1. low-density a-InGaZnO4 model with ρ = 5.53 g·cm⁻³, O atom (bonded to 1 In, 1 Ga and 2 Zn; 3.19 Å from the defect) at an O vacancy (charge 0; the missing O was bonded to 2 In and 1 Ga; nearest metals Ga at 1.8 Å, In at 1.8 Å, In at 2.7 Å, Ga at 2.9 Å and Zn at 3.3 Å): r2SCAN meta-GGA (remark: not checked against measurements; a learned potential made the glass; with the core hole its sign may differ) initial-state O 1s binding-energy shift (relative to its element's mean in the defect-free film) -0.70 eV, initial-state O 1s binding-energy shift (relative to the same atom without the defect) -0.39 eV